DFT results

1. Na3OBr [Pm-3m]: r2SCAN volume 18.7 Å³/atom
2. VNi15Al4 [P4/mmm]: r2SCAN volume 10.9 Å³/atom